IrAlLaO6 [P-31c] | r²SCAN | zz component of the La electric-field-gradient tensor in its principal axis system: -12.2 ×10²¹ V/m² | La quadrupolar asymmetry parameter ηQ: 0.05 | magnitude of CQ(La): 60.8 MHz | La NQR frequency ν_NQR (highest line): 13.0 MHz | zz component of the Al electric-field-gradient tensor in its principal axis system: 0.23 ×10²¹ V/m² | Al quadrupolar asymmetry parameter ηQ: 0.32
Cr4Ga2O9 [P-3c1] | r²SCAN+U | zz component of the Ga electric-field-gradient tensor in its principal axis system: 1.29 ×10²¹ V/m² | Ga quadrupolar asymmetry parameter ηQ: 0.00 | magnitude of CQ(Ga): 5.32 MHz | Ga NQR frequency ν_NQR (highest line): 2.66 MHz
Cu2Ga2Se3S [C2] | r²SCAN | zz component of the Cu electric-field-gradient tensor in its principal axis system: -1.48 ×10²¹ V/m² | Cu quadrupolar asymmetry parameter ηQ: 0.74 | magnitude of CQ(Cu): 7.86 MHz | Cu NQR frequency ν_NQR (highest line): 4.27 MHz | zz component of the Ga electric-field-gradient tensor in its principal axis system: -0.43 ×10²¹ V/m² | Ga quadrupolar asymmetry parameter ηQ: 0.69
TcThAsN [P4/nmm] | r²SCAN | zz component of the Th electric-field-gradient tensor in its principal axis system: 14.2 ×10²¹ V/m² | Th quadrupolar asymmetry parameter ηQ: 0.00 | magnitude of CQ(Th): 1068 MHz | Th NQR frequency ν_NQR (highest line): 320 MHz | zz component of the Tc electric-field-gradient tensor in its principal axis system: 3.23 ×10²¹ V/m² | Tc quadrupolar asymmetry parameter ηQ: 0.00
AlScSr2Se5 [Cmc2_1] | r²SCAN+rVV10 | zz component of the Sc electric-field-gradient tensor in its principal axis system: 0.88 ×10²¹ V/m² | Sc quadrupolar asymmetry parameter ηQ: 0.77 | magnitude of CQ(Sc): 4.71 MHz | Sc NQR frequency ν_NQR (highest line): 0.944 MHz | zz component of the Al electric-field-gradient tensor in its principal axis system: -1.44 ×10²¹ V/m² | Al quadrupolar asymmetry parameter ηQ: 0.78
Zr2Hf [Cmcm] | r²SCAN | zz component of the Hf electric-field-gradient tensor in its principal axis system: 6.91 ×10²¹ V/m² | Hf quadrupolar asymmetry parameter ηQ: 0.26 | magnitude of CQ(Hf): 563 MHz | Hf NQR frequency ν_NQR (highest line): 120 MHz | zz component of the Zr electric-field-gradient tensor in its principal axis system: 5.09 ×10²¹ V/m² | Zr quadrupolar asymmetry parameter ηQ: 0.12
CsTlTiCl6 [P312] | r²SCAN+rVV10 | zz component of the Cs electric-field-gradient tensor in its principal axis system: 0.45 ×10²¹ V/m² | Cs quadrupolar asymmetry parameter ηQ: 0.00 | magnitude of CQ(Cs): 0.037 MHz | Cs NQR frequency ν_NQR (highest line): 0.008 MHz | zz component of the Tl electric-field-gradient tensor in its principal axis system: 7.90 ×10²¹ V/m² | Tl quadrupolar asymmetry parameter ηQ: 0.00
ScTiZnAl [I-4m2] | r²SCAN | zz component of the Sc electric-field-gradient tensor in its principal axis system: 1.47 ×10²¹ V/m² | Sc quadrupolar asymmetry parameter ηQ: 0.00 | magnitude of CQ(Sc): 7.82 MHz | Sc NQR frequency ν_NQR (highest line): 1.68 MHz | zz component of the Ti electric-field-gradient tensor in its principal axis system: 1.82 ×10²¹ V/m² | Ti quadrupolar asymmetry parameter ηQ: 0.00
WAlO4 [P2_1/c] | r²SCAN+U | zz component of the Al electric-field-gradient tensor in its principal axis system: 0.93 ×10²¹ V/m² | Al quadrupolar asymmetry parameter ηQ: 0.97 | magnitude of CQ(Al): 3.29 MHz | Al NQR frequency ν_NQR (highest line): 0.875 MHz | zz component of the W electric-field-gradient tensor in its principal axis system: -32.5 ×10²¹ V/m² | W quadrupolar asymmetry parameter ηQ: 0.20
CuBiSrS3 [P2_1/m] | r²SCAN | zz component of the Sr electric-field-gradient tensor in its principal axis system: 1.69 ×10²¹ V/m² | Sr quadrupolar asymmetry parameter ηQ: 0.50 | magnitude of CQ(Sr): 12.4 MHz | Sr NQR frequency ν_NQR (highest line): 2.03 MHz | zz component of the Bi electric-field-gradient tensor in its principal axis system: -11.6 ×10²¹ V/m² | Bi quadrupolar asymmetry parameter ηQ: 0.24
Mg5CuCl12 [C2/m] | r²SCAN+U+rVV10 | zz component of the Cu electric-field-gradient tensor in its principal axis system: -20.4 ×10²¹ V/m² | Cu quadrupolar asymmetry parameter ηQ: 0.03 | magnitude of CQ(Cu): 109 MHz | Cu NQR frequency ν_NQR (highest line): 54.4 MHz
Fr3IBr2 [P-3m1] | r²SCAN+rVV10 | zz component of the I electric-field-gradient tensor in its principal axis system: 1.94 ×10²¹ V/m² | I quadrupolar asymmetry parameter ηQ: 0.00 | magnitude of CQ(I): 32.2 MHz | I NQR frequency ν_NQR (highest line): 9.66 MHz | zz component of the Br electric-field-gradient tensor in its principal axis system: -0.49 ×10²¹ V/m² | Br quadrupolar asymmetry parameter ηQ: 0.00
Cu6OF11 [P1] | r²SCAN | zz component of the O electric-field-gradient tensor in its principal axis system: -14.5 ×10²¹ V/m² | O quadrupolar asymmetry parameter ηQ: 0.64 | magnitude of CQ(O): 8.98 MHz | O NQR frequency ν_NQR (highest line): 2.52 MHz
Fe2Ni2Ga [R-3m] | r²SCAN | zz component of the Fe electric-field-gradient tensor in its principal axis system: 2.87 ×10²¹ V/m² | Fe quadrupolar asymmetry parameter ηQ: 0.00 | zz component of the Ni electric-field-gradient tensor in its principal axis system: -1.67 ×10²¹ V/m² | Ni quadrupolar asymmetry parameter ηQ: 0.01 | magnitude of CQ(Ni): 6.53 MHz | Ni NQR frequency ν_NQR (highest line): 3.26 MHz
InPd2Mg2Sc5 [P4/mbm] | r²SCAN | zz component of the Mg electric-field-gradient tensor in its principal axis system: 0.45 ×10²¹ V/m² | Mg quadrupolar asymmetry parameter ηQ: 0.77 | magnitude of CQ(Mg): 2.19 MHz | Mg NQR frequency ν_NQR (highest line): 0.600 MHz | zz component of the Pd electric-field-gradient tensor in its principal axis system: 9.34 ×10²¹ V/m² | Pd quadrupolar asymmetry parameter ηQ: 0.07
BiAu10La [Pmmm] | r²SCAN | zz component of the La electric-field-gradient tensor in its principal axis system: 9.85 ×10²¹ V/m² | La quadrupolar asymmetry parameter ηQ: 0.14 | magnitude of CQ(La): 49.1 MHz | La NQR frequency ν_NQR (highest line): 10.5 MHz | zz component of the Bi electric-field-gradient tensor in its principal axis system: -25.1 ×10²¹ V/m² | Bi quadrupolar asymmetry parameter ηQ: 0.10
InPdEr [P-62m] | r²SCAN | zz component of the In electric-field-gradient tensor in its principal axis system: -6.11 ×10²¹ V/m² | In quadrupolar asymmetry parameter ηQ: 0.58 | magnitude of CQ(In): 114 MHz | In NQR frequency ν_NQR (highest line): 18.5 MHz
SnBa2As2 [P2_1/c] | r²SCAN+rVV10 | zz component of the Sn electric-field-gradient tensor in its principal axis system: 19.8 ×10²¹ V/m² | Sn quadrupolar asymmetry parameter ηQ: 0.59
PdAgAl2 [P4/mmm] | r²SCAN | zz component of the Pd electric-field-gradient tensor in its principal axis system: 1.22 ×10²¹ V/m² | Pd quadrupolar asymmetry parameter ηQ: 0.00 | magnitude of CQ(Pd): 19.5 MHz | Pd NQR frequency ν_NQR (highest line): 5.86 MHz | zz component of the Ag electric-field-gradient tensor in its principal axis system: -0.72 ×10²¹ V/m² | Ag quadrupolar asymmetry parameter ηQ: 0.00
In3PdRh2La3 [P-62m] | r²SCAN | zz component of the La electric-field-gradient tensor in its principal axis system: 6.43 ×10²¹ V/m² | La quadrupolar asymmetry parameter ηQ: 0.81 | magnitude of CQ(La): 32.0 MHz | La NQR frequency ν_NQR (highest line): 6.38 MHz | zz component of the Rh electric-field-gradient tensor in its principal axis system: 12.5 ×10²¹ V/m² | Rh quadrupolar asymmetry parameter ηQ: 0.00
Ta2AuAgS4 [P-3m1] | r²SCAN | zz component of the Ag electric-field-gradient tensor in its principal axis system: -19.4 ×10²¹ V/m² | Ag quadrupolar asymmetry parameter ηQ: 0.00 | zz component of the Ta electric-field-gradient tensor in its principal axis system: -11.5 ×10²¹ V/m² | Ta quadrupolar asymmetry parameter ηQ: 0.00 | magnitude of CQ(Ta): 878 MHz | Ta NQR frequency ν_NQR (highest line): 188 MHz
AlMnF5 [C2/c] | r²SCAN+U | zz component of the Mn electric-field-gradient tensor in its principal axis system: -5.55 ×10²¹ V/m² | Mn quadrupolar asymmetry parameter ηQ: 0.61 | magnitude of CQ(Mn): 44.3 MHz | Mn NQR frequency ν_NQR (highest line): 12.5 MHz | zz component of the Al electric-field-gradient tensor in its principal axis system: 1.47 ×10²¹ V/m² | Al quadrupolar asymmetry parameter ηQ: 0.82
Li2FeVP4O14 [P1] | r²SCAN+U | zz component of the Fe electric-field-gradient tensor in its principal axis system: 2.20 ×10²¹ V/m² | Fe quadrupolar asymmetry parameter ηQ: 0.12 | zz component of the V electric-field-gradient tensor in its principal axis system: -8.04 ×10²¹ V/m² | V quadrupolar asymmetry parameter ηQ: 0.25 | magnitude of CQ(V): 10.1 MHz | V NQR frequency ν_NQR (highest line): 2.15 MHz
Ca3GeSe4 [Pmm2] | r²SCAN+rVV10 | zz component of the Ge electric-field-gradient tensor in its principal axis system: 5.53 ×10²¹ V/m² | Ge quadrupolar asymmetry parameter ηQ: 0.26 | magnitude of CQ(Ge): 26.2 MHz | Ge NQR frequency ν_NQR (highest line): 4.35 MHz
Al3PdCa2 [P6_3/mmc] | r²SCAN | zz component of the Ca electric-field-gradient tensor in its principal axis system: 1.01 ×10²¹ V/m² | Ca quadrupolar asymmetry parameter ηQ: 0.00 | magnitude of CQ(Ca): 0.991 MHz | Ca NQR frequency ν_NQR (highest line): 0.212 MHz | zz component of the Pd electric-field-gradient tensor in its principal axis system: -0.73 ×10²¹ V/m² | Pd quadrupolar asymmetry parameter ηQ: 0.00
Y6Si2BiSe3 [C2/m] | r²SCAN+rVV10 | zz component of the Si electric-field-gradient tensor in its principal axis system: 0.31 ×10²¹ V/m² | Si quadrupolar asymmetry parameter ηQ: 0.63 | zz component of the Bi electric-field-gradient tensor in its principal axis system: 3.60 ×10²¹ V/m² | Bi quadrupolar asymmetry parameter ηQ: 0.06 | magnitude of CQ(Bi): 36.8 MHz | Bi NQR frequency ν_NQR (highest line): 6.13 MHz
C5H6N2O4 [C2/c] | r²SCAN+rVV10 | zz component of the N electric-field-gradient tensor in its principal axis system: -2.54 ×10²¹ V/m² | N quadrupolar asymmetry parameter ηQ: 0.02 | magnitude of CQ(N): 1.25 MHz | N NQR frequency ν_NQR (highest line): 0.948 MHz
Sc4Ag [I4/mmm] | r²SCAN | zz component of the Ag electric-field-gradient tensor in its principal axis system: -2.69 ×10²¹ V/m² | Ag quadrupolar asymmetry parameter ηQ: 0.00
BaCN2 [Pnma] | r²SCAN | zz component of the Ba electric-field-gradient tensor in its principal axis system: -7.39 ×10²¹ V/m² | Ba quadrupolar asymmetry parameter ηQ: 0.45 | magnitude of CQ(Ba): 42.2 MHz | Ba NQR frequency ν_NQR (highest line): 21.8 MHz | zz component of the C electric-field-gradient tensor in its principal axis system: -3.98 ×10²¹ V/m² | C quadrupolar asymmetry parameter ηQ: 0.03
CsH2ICl8 [P-1] | r²SCAN+rVV10 | zz component of the Cs electric-field-gradient tensor in its principal axis system: 2.13 ×10²¹ V/m² | Cs quadrupolar asymmetry parameter ηQ: 0.94 | magnitude of CQ(Cs): 0.176 MHz | Cs NQR frequency ν_NQR (highest line): 0.034 MHz | zz component of the H electric-field-gradient tensor in its principal axis system: 2.28 ×10²¹ V/m² | H quadrupolar asymmetry parameter ηQ: 0.01
BaIn2Ga2 [I4/mmm] | r²SCAN | zz component of the Ba electric-field-gradient tensor in its principal axis system: 2.38 ×10²¹ V/m² | Ba quadrupolar asymmetry parameter ηQ: 0.00 | magnitude of CQ(Ba): 13.6 MHz | Ba NQR frequency ν_NQR (highest line): 6.79 MHz | zz component of the Ga electric-field-gradient tensor in its principal axis system: -5.37 ×10²¹ V/m² | Ga quadrupolar asymmetry parameter ηQ: 0.00
IrCr3Zr2 [Cmcm] | r²SCAN | zz component of the Zr electric-field-gradient tensor in its principal axis system: -1.71 ×10²¹ V/m² | Zr quadrupolar asymmetry parameter ηQ: 0.17 | magnitude of CQ(Zr): 7.26 MHz | Zr NQR frequency ν_NQR (highest line): 2.16 MHz